Simulation summary

Within RPBE//r²SCAN+rVV10, the reaction O-H* + SnI4 → O-SnI3* + HI (first ligand exchange) on α-cristobalite SiO2(101) slab with 4.9 single Si–OH groups per square nanometer of surface (A_cell = 1.63 nm²) (remark: r2SCAN+rVV10 missed its lab check on barriers) is found to have an activation energy from the adsorbed state of 1.40 eV, a transition state energy ETS referenced to the non-interacting reactants of 1.76 eV, a reverse barrier from the adsorbed products of 0.73 eV and a largest energy rise from any state to any later state along the reaction coordinate, including product desorption of 1.76 eV.

The etch step (*Ge)2(*GeBr)GeBr + HF(g) → (*Ge)2(*GeBr)GeF + HBr(g) (HF replacing Br) on Ge(100)-(2×1), with one Br on each dimer atom (1.28 nm² cell) was studied in HSE06-D3(BJ)//r²SCAN+rVV10 with a ωB97M-V cluster correction (remark: r2SCAN+rVV10 missed its lab check on barriers), where its activation energy from the adsorbed state equals 1.35 eV, its transition state energy ETS referenced to the free reactants equals 1.15 eV, its reverse barrier from the adsorbed products equals 0.78 eV and its overall activation barrier including desorption (largest uphill energy difference from any state to a later one) equals 1.35 eV.

Within rev-vdW-DF2//r²SCAN+rVV10, the ligand transfer Cl* + Si(CH3)3(NMe2) → NMe2* + SiCl(CH3)3, which hands NMe2 to a top Mg atom (originally bonded to 5 Cl) on (10-14)-oriented MgCl2 surface (1.56 nm² slab cell) (remark: r2SCAN+rVV10 missed its lab check on barriers) is found to have an activation energy from the adsorbed state of 2.16 eV, an apparent activation barrier relative to the separated reactants of 1.23 eV and a reverse barrier from the adsorbed products of 0.16 eV.

Within RPBE//r²SCAN+rVV10, the etch step *NH2 + *NH → *N + NH3(g) (NH3 forming from NH2 and a neighbouring NH; once the site has reacted with 3 HBr) on clean GaN(10-10) surface (A_cell = 0.99 nm²) (remark: not checked against measurements; the initial surface may have a lower form) is found to have a kinetic barrier of 2.94 eV and a reverse barrier from the adsorbed products of 0.60 eV.

Within RPBE//r²SCAN+rVV10, the etch step (*N)2(*NH)Ge(NH2) + HF(g) + H2O(g) → (*N)2(*NH)GeF + H2O(g) + NH3(g) (HF replacing NH2, with H2O as the proton's relay; Ge in place of the reacting Si atom) on β-Si3N4(0001) surface with 6.0 NH2 groups and 6.0 NH groups per nm² (A_cell = 1.50 nm²) (remark: r2SCAN+rVV10 missed its lab check on barriers) is found to have an activation energy from the adsorbed state of 1.01 eV.

The reaction SiH2Cl2(g) → SiHCl2* + H* (dissociative adsorption) at the two atoms of one dimer (bare Si and bare Si) on clean Si(001) 2×1 (in-plane supercell area 2.36 nm²) was studied in rev-vdW-DF2//r²SCAN+rVV10 (remark: r2SCAN+rVV10 missed its lab check on barriers), where its activation energy from the adsorbed state equals 0.32 eV and its ΔE‡_overall, largest rise from any state to a subsequent one equals 0.32 eV.

Within r²SCAN+rVV10, the etch step (*F)2(*O)(*OH)2AlF → the surface without it + AlF3(g) (AlF3 leaving; once the site has reacted with 3 HF) on bare (1-102) surface of α-Al2O3 (A_cell = 1.22 nm²) (remark: not checked against measurements; it's only for a move to another site; the saddle may be that of another motion) is found to have a kinetic barrier of 1.95 eV and a reverse barrier height (from an intermediate state) of 2.23 eV.

Within rev-vdW-DF2//r²SCAN+rVV10, the etch step (*Ge)(*Si)(*SiH)Ge(OH) + H2O(g) + H2O(g) → (*Ge)(*SiH)Ge(OH)2 + *SiH + H2O(g) (H2O breaking the Ge-Si back bond, with a second H2O as the proton's relay) on (100) surface of Si0.5Ge0.5 in the 2×1 reconstruction with one H at each end of every dimer (Ge centre, starting bond lengths Ge–O 1.81 Å, Ge–Si 2.40 Å, Ge–Si 2.48 Å, Ge–Ge 2.45 Å, 2.40 Å bond cleaved, surface area per cell 1.22 nm²) (remark: r2SCAN+rVV10 missed its lab check on barriers; one random arrangement of the alloy) is found to have an activation energy from the adsorbed state of 1.90 eV, a transition state energy ETS referenced to the free reactants of 0.99 eV and a reverse barrier from the adsorbed products of 1.15 eV.

Within HSE06-D3(BJ)//r²SCAN+rVV10, the ligand transfer F* + B(CH3)3 → CH3* + BF(CH3)2, which hands CH3 to a top Al atom (originally bonded to 6 F) on (01-12) surface of α-AlF3 at its hexacoordinate site (1.92 nm² slab cell) (remark: r2SCAN+rVV10 missed its lab check on barriers; a higher saddle may lie on the way; the saddle may be that of another motion) is found to have an activation energy from the adsorbed state of 0.97 eV, an apparent activation barrier relative to the separated reactants of 0.35 eV and a reverse barrier from the adsorbed products of 1.06 eV.

Within r²SCAN+rVV10, the etch step Cl2(g) → Cl (on 1 O) + Cl (on 1 W) (Cl2 breaking its Cl-Cl bond) on WO3(001) (monoclinic phase, bare surface) (1.08 nm² slab cell) (remark: not checked against measurements) is found to have an activation energy from the adsorbed state of 1.34 eV, an apparent activation barrier relative to the separated reactants of 0.82 eV, an activation barrier in the reverse direction of 0.48 eV and a max_(i<j) (Ej − Ei) along the reaction path of 1.34 eV.

The reaction O-H* + Mn(EtCp)2 → O-Mn(EtCp)* + EtCpH (first ligand exchange) on hydroxylated monoclinic HfO2(-111), with 2.3 terminal OH and 2.3 bridging OH per nm² (1.31 nm² cell) was studied in rev-vdW-DF2//r²SCAN+rVV10 (remark: r2SCAN+rVV10 missed its lab check on barriers; a lower path may exist; crowded by its periodic images), where its activation energy from the adsorbed state equals 0.50 eV and its reverse barrier from the adsorbed products equals 0.56 eV.

The reaction ZnEt* → Zn* + Et* (further dissociation; following ZnEt2 → ZnEt* + Et*; the grafted Zn is bonded to one N of the surface) on clean TiN(100) (in-plane supercell area 1.16 nm²) was studied in RPBE//r²SCAN+rVV10 (remark: not checked against measurements), where its ΔE‡ (largest minimum-to-saddle-point energy rise) equals 0.25 eV and its ΔE‡_rev equals 0.26 eV.

Within RPBE//r²SCAN+rVV10, the reaction O-H* + AlMe3 → O-AlMe2* + CH4 (first ligand exchange) on GaAs(110) surface with every top-layer Ga capped by one OH and every top-layer As capped by one H (in-plane supercell area 1.35 nm²) (remark: r2SCAN+rVV10 missed its lab check on barriers) is found to have an activation energy from the adsorbed state of 0.66 eV, a relative energy of the transition state (zero = separated reactants) of 0.20 eV and a reverse barrier from the adsorbed products of 1.99 eV.

The ligand transfer O* + Hhfac → O-H* + hfac*, which hands hfac to a top Ti atom (originally bonded to 5 O) on pristine rutile TiO2(110) (1.15 nm² slab cell) was studied in HSE06-D3(BJ)//r²SCAN+rVV10 (remark: not checked against measurements; sensitive to the slab's thickness), where its activation energy from the adsorbed state equals 0.23 eV, its apparent activation barrier relative to the separated reactants equals -0.97 eV, its activation barrier in the reverse direction equals 0.35 eV and its max_(i<j) (Ej − Ei) along the reaction path equals 0.23 eV.

The reaction SnH4(g) → SnH3* + H* (dissociative adsorption; SnH3 goes to the Sn atom and H to the Ge atom) at the two atoms of one dimer (bare Ge and bare Sn) on clean Ge(001) 2×1 (in-plane supercell area 2.56 nm²) was studied in HSE06-D3(BJ)//r²SCAN+rVV10 (remark: r2SCAN+rVV10 missed its lab check on barriers; one fragment hasn't reached its own site), where its activation energy from the adsorbed state equals 0.22 eV, its relative energy of the transition state (zero = separated reactants) equals -0.46 eV and its ΔE‡_overall, largest rise from any state to a subsequent one equals 0.22 eV.